DFT results

orthorhombic Ni₂AgCuAl₂ (Amm2), on the lattice of Ni2AgCuIn2 by GGA-PBEsol -> mean NN distance 2.515 Å, average Al-site bond length (first coordination sphere) 2.656 Å
orthorhombic CdHgPCl (Pmm2), -2.4% biaxial strain in the (010) plane by PBE+D3(BJ) (remark: without LO-TO splitting) -> highest optical phonon frequency at Γ 372 cm-1
tetragonal ordered Hf₀.₅Zr₀.₂₅Ti₀.₂₅O₂ (P4̄2m) by PBEsol0 -> calculated band gap 5.9 eV
rhombohedral ordered In₀.₅Al₀.₅Sb (R3m) by PET-OMat-S+D3(BJ) (machine-learned potential) -> mean atomic volume 32 Å³ per atom
orthorhombic ordered NiSi₀.₅Ge₀.₅ (Pmc2₁) by GGA-PBEsol -> N(E) within ~0.2 eV of E_F 0.279 states/eV per atom
monoclinic ordered Sc₀.₄In₀.₂Al₀.₄N (C2/m) by rev-vdW-DF2 -> harmonic average of the effective mass of holes over crystal directions 0.504 m_e
monoclinic Cd₃SeTe₂ (Cm), -1% uniaxial strain along [001] by GGA-PBE -> harmonic average of the effective mass of holes over crystal directions 0.152 m_e
tetragonal Ba₂SrTi₃O₉ (P4/mmm), -3% uniaxial strain along [100] by PET-OMat-S (machine-learned potential) -> strain energy per atom 9.343 meV/atom, uniaxial tensile stress (negative in compression) -8.027 GPa
rhombohedral Hg₄BeSeTe₄ (R3m) by PET-OMAD-S (machine-learned potential) (remark: without LO-TO splitting) -> highest optical phonon frequency at Γ 461 cm-1
orthorhombic ordered ZrSi₀.₅Ge₀.₅O₄ (Pmmm) by GGA-PBEsol -> unit cell dimension a 3.022 Å, length of lattice vector b 6.511 Å, length of lattice vector c 6.638 Å, mass density 5.227 g/cm^3, mean NN distance 1.923 Å, smallest first-neighbour distance of zirconium 2.002 Å
tetragonal NaYAsBr (P4/mmm), -2% biaxial strain in the (001) plane by GGA-PBEsol -> strain energy per atom 10.57 meV/atom, average in-plane stress (σ_xx + σ_yy)/2 (tensile > 0) -3.545 GPa
triclinic YSc₂In₂N₅ (P1̄) by GGA-PBEsol -> effective mass of electrons 0.44 m_e